Simulation summary

## monoclinic ordered PdGe0.25Si0.75 [Pm, monoclinic], under biaxial strain of -3% in the (010) plane
RPBE results
theoretical E_gap: 0.00 eV

## monoclinic KCrP2O7 [C2, monoclinic]
PBE results
net magnetic moment μ: 0.27 μB per atom

## trigonal ordered Al0.5Ga0.5N [P3m1, trigonal]
PET-MAD-S 1.6 (machine-learned potential) results
B_0: 195 GPa

## A15 Ti3Ir [Pm-3n], -1.6% uniaxial strain along [111]
PET-MAD-S 1.6 (machine-learned potential) results
energy relative to the unstrained structure: 1.664 meV atom⁻¹
tension-positive uniaxial stress: -2.054 GPa

## Hg2Zn3SeTe4 [Imm2], -3% biaxial strain in the (001) plane
Stillinger-Weber (force field) results
energy relative to the unstrained structure: 9.537 meV atom⁻¹
average in-plane normal stress (+ tensile, − compressive): -1.774 GPa

## monoclinic KCuH2Te2 [Pm, monoclinic]
PBE results
hole effective mass (harmonic mean over directions): 0.484 m_0

## ordered GaSe0.5S0.5, freestanding sheet, biaxial strain ε_∥ = +1%
r2SCAN results
IP: 6.21 eV

## Ca2NiReO6 [I4/m]
PBE+U results
lattice parameter along the a axis: 5.435 angstrom
c: 7.967 angstrom

## rhombohedral Zn2ScAl3O8 [R-3m, rhombohedral]
PBEsol results
volume: 10.0 Å³ per atom

## tetragonal InSe [I4/mcm, tetragonal], fixed InTe cell
HSE06 results
theoretical direct band gap: 0.686 eV
measured: unstrained InSe (hexagonal layered): smallest direct gap = 1.4 eV

## orthorhombic Ru3IrO8 [Cmmm, orthorhombic]
r2SCAN results
density of states N(E) averaged over approximately E_F ± 0.4 eV: 0.489 states/eV per atom

## cubic ScPtSb [F-43m, cubic], fixed ScNiSb cell
PET-OMat-S (machine-learned potential) results
lowest q = 0 optical phonon frequency ν_opt (minus sign if imaginary): 195.7 cm^-1

## hexagonal TaCo6Ge6 [P6/mmm, hexagonal]
PBE results
lattice parameter along the a axis: 5.021 angstrom
c: 7.751 angstrom
volumetric mass density: 9.522 g/cm³
mean nearest-neighbour distance: 2.451 angstrom
minimum distance from Ta to its nearest neighbors: 2.598 angstrom
maximum distance from Ta to its first-shell neighbors: 3.166 angstrom

## tetragonal TiCuNiAl [P4mm, tetragonal]
PET-OMat-S (machine-learned potential) results
ΔH_f: -0.36 eV per atom

## wurtzite LiF
PET-OMat-S (machine-learned potential) results
lowest q = 0 optical phonon frequency ν_opt (minus sign if imaginary): 136.3 cm^-1

## cubic ScMg2TaO6 [Fm-3m, cubic]
PBE results
ΔH_f: -2.46 eV per atom

## orthorhombic ordered Sc0.75Al0.25N [Cmmm, orthorhombic], under biaxial strain of -0.8% in the (001) plane
PBEsol results
lowest q = 0 optical phonon frequency ν_opt (minus sign if imaginary): 189.6 cm^-1

## In2Te3 [C2/m]
rev-vdW-DF2 results
remark: doubtful: it includes the strain energy of another functional's geometry
ΔH_f: -0.20 eV per atom
measured: In2Te3 (F-43m): formation enthalpy = -47 kcal/mol (298 K)

## trigonal ordered AlSe0.75S0.25 [P3m1, trigonal]
PBE+D3(BJ) results
hole effective mass (harmonic mean over directions): 0.464 m_0
G_Hill: 19.07 GPa
modulus of elasticity (Hill average): 47.57 GPa
stiffness matrix element C11: 97.50 GPa
stiffness matrix element C12: 26.30 GPa

## trigonal Al6P5N [P31m, trigonal], under biaxial strain of +1.2% in the (0001) plane
PBEsol results
lowest q = 0 optical phonon frequency ν_opt (minus sign if imaginary): 110.7 cm^-1
relative permittivity ε_r (electronic contribution, averaged over directions): 8.506
orientationally averaged refractive index in the long-wavelength limit: 2.916

## tetragonal TaVS5 [I4mm, tetragonal], P = 1 GPa
PBEsol results
density of states N(E) averaged over approximately E_F ± 0.2 eV: 0.560 states/eV per atom

## monoclinic TaWMoAsP2 [Cm, monoclinic]
MACE-MPA-0 (machine-learned potential) results
ΔH_f: -0.48 eV per atom

## monoclinic ordered GeS0.75Se1.25 [C2, monoclinic], under biaxial strain of +1% in the (001) plane
SevenNet-l3i5 (machine-learned potential) results
energy relative to the unstrained structure: 0.701 meV atom⁻¹
average in-plane normal stress (+ tensile, − compressive): 0.398 GPa

## orthorhombic ordered Zn0.5Cd0.5Se0.5Te0.5 [Pmm2, orthorhombic], +2% axial strain in the [010] direction
GLLB-SC results
theoretical direct band gap: 1.296 eV